First-principles data

Zr₄Se₄TeS₃, 2D form; PBE (remark: doubtful); CBM depth below vacuum 5.2 eV
PdNiGeSi [Pmc2₁, No. 26], substitutional Pt impurity at the Ni site, 1 in 8; r2SCAN (remark: doubtful: it includes the strain energy of another functional's geometry); ΔE_sub -0.4 eV
Td-tungsten(IV) selenide [Pmn2₁, No. 31], 2D form, 1 layer; rev-vdW-DF2 (remark: doubtful: it includes the strain energy of another functional's geometry); enthalpy of formation -0.4 eV per atom
Ba₂AlSbO₆ [P4/mmm, No. 123], neutral O vacancy (next to 2 Sb), 30-atom cell; PBE; average outward breathing displacement of the defect's nearest neighbours -0.056 angstrom; largest displacement magnitude among host-lattice atoms 0.176 angstrom
GdZn [Pm-3m], (110) surface, 7.7 Å film; PBE; WF 3.4 eV
hexagonal gadolinium trichloride, (0001) face, 8.1 Å film; HSE06; ionisation energy 9.1 eV
LuLaTe₆ [Amm2, No. 38], 2D form, 1 layer; PBE+D3(BJ) (remark: doubtful); cleaving energy 0.6 J/m2
AlB₂P₂As [P3m1, No. 156], (112̄0) face, 8.7 Å film; HSE06@PBE; calculated lowest direct band-gap energy E_dir 1.554 eV